Simulation summary

compound	symmetry	system	theory	ΔHf [eV per atom]
BaSrH2Br4	P1	P1 order with 50% unlike pairs	DFT (r2SCAN)	-1.93